Formula, Symmetry, Method, D(EF) [per eV per atom]
Y3CoAl, C2/m, r²SCAN, 0.67